Computed values

With r2SCAN+rVV10, we obtain for CeTeCl in P4/nmm (calculated at 300 K) a 50% thermal conductivity accumulation frequency of 66 cm^-1 and a 90% thermal conductivity accumulation frequency of 178 cm^-1.